Computed values

r2SCAN+rVV10 run on P63/mmc Ti3Al(20-21) on F-43m CdS(110) finished: shortest distance across the interface = 2.35 Å, interface dipole = -0.27 eV